Computed values

With r²SCAN, we obtain for a (1 0 0) slab of BaSr$_{3}$Ti$_{4}$O$_{12}$ (barium strontium titanium oxide) (space group P4/mmm) (BaSr$_{3}$O$_{4}$-terminated, with Ti$_{4}$O$_{8}$ beneath and, on the other side, Ti$_{4}$O$_{8}$-terminated, with BaSr$_{3}$O$_{4}$ beneath) a surface energy averaged over both terminations of 1.21 J/m^2, a height of occupied surface states above the valence-band maximum (VBM) of 1.11 eV and a half the trace of the mean surface stress tensor (tensile positive) of 2.1 N/m.
Calculations on a (10-11) slab of La$_{5}$Si$_{3}$O$_{13}$ (space group P6$_{3}$/m) (terminated by a half layer of O, with La, O, a half layer of O and LaSiO beneath, from the bulk band edges) with HSE yield an ionization potential (IP) of 2.50 eV.
With r²SCAN, we obtain for the Cu-Ag compound Cu$_{5}$Ag$_{2}$ (space group C2/m) a V/N of 13.2 Å³/atom.
Calculations on Al on Hf's site next to Sr on Hf's site in HfO2 (space group Pca21) with HSE (remark: shallow levels aren't counted) yield a lowest charge at which the defect is stable of -3 e.
With r2SCAN with HSE06 band edges, we obtain for interstitial O in Ba3In2O6 (space group I4/mmm) (remark: further charges may be stable) an emission FWHM at 300 K for electron capture in charge state -1 of 0.52 eV.
Calculations on B incorporated on the Ga sublattice adjacent to antisite Ga on the As sublattice in zincblende gallium monoarsenide with HSE (remark: B_Ga–Ga_As(-2) can rearrange into a lower defect; B_Ga–Ga_As can rearrange into a lower defect) yield an E$_{bind}$ for n-type limit, E$_{F}$ = E$_{c}$ (positive means attraction) of 0.40 eV.
With r2SCAN with HSE06 band edges, we obtain for antisite S on the Se sublattice in CuBSeS (space group Cc) (in the growth that favours it most) a formation energy for E$_{F}$ in the middle of the band gap of -0.04 eV.
With HSE, we obtain for P incorporated on the Ge sublattice adjacent to Sn incorporated on the Ge sublattice in zincblende SiGe (an ordered alloy) (remark: P_Ge–Sn_Ge(+1) can rearrange into a lower defect; Sn_Ge(0) can rearrange into a lower defect) an E$_{bind}$ for p-type limit, E$_{F}$ = E$_{v}$ (positive means attraction) of 0.02 eV, an E$_{bind}$ for E$_{F}$ = E$_{v}$ + E$_{g}$/2 (positive means attraction) of 0.02 eV, an E$_{bind}$ for n-type limit, E$_{F}$ = E$_{c}$ (positive means attraction) of 0.02 eV and an E$_{bind}$ for neutral defects (positive means attraction) of 0.02 eV.
Calculations on the (110) surface of Y3Ge7 (space group Cmmm) (ending in half a plane of Ge over Ge and Ge) with r²SCAN yield an isotropic surface stress f (tensile positive) of 1.8 N/m.
Calculations on a randomly substituted solid solution of MgTiCrO$_{4}$ (space group P1) with HSE yield a theoretical energy band gap of 2.30 eV.
With HSE, we obtain for F incorporated on the S sublattice in Y$_{3}$ONS$_{2}$ (space group C2/m) (site 4i at 0.22 0 0.15) (remark: further charges may be stable) a (1+/0) thermodynamic transition level above the valence band edge of 3.16 eV and a (1+/0) thermodynamic transition level below the conduction band edge of 0.07 eV.
Calculations on a (0001) slab of YRh$_{3}$B$_{2}$ (yttrium rhodium boride) (space group P6/mmm) (terminated by a half layer of YB$_{2}$, with 3 Rh beneath) with r²SCAN yield a specific surface energy of 2.26 J/m^2.